Computed values

encounter complex for gas-phase conversion of TiH3I and AlH3 into TiH4 and AlH2I by ligand exchange, singlet; ωB97X-D3(BJ); length of the Ti–I bond that is cleaved in the reaction 2.53 angstrom; Ti-I MBO (bond broken on reaction) 1.16; length of the Al–H bond that is cleaved in the reaction 1.68 angstrom; Al-H MBO (bond broken on reaction) 0.59; d(Ti–H) for the bond formed by the reaction 1.90 angstrom; Mayer bond order for the titanium–hydrogen bond established in the course of the reaction 0.38